Crystal, Symmetry, Functional, Remark, Energy of mixing from HfSe2 and HfTe2 in the P-3m1 structure [meV/atom]
Hf2Te3Se, P3m1, DFT-PBE, doubtful: it includes the strain energy of another functional's geometry, 2.846